interstitial O at the asymmetric 22° grain boundary (10 -9 -1 7)/(5 -11 6 7) in hcp Ru, site ranked 70 of 136 from the most stable by a learned potential, 0.84 solute atoms per nm² / r2SCAN (remark: not checked against measurements) / segregation energy vs. lowest-energy bulk site in Ru (E_seg < 0: bound): -0.91 eV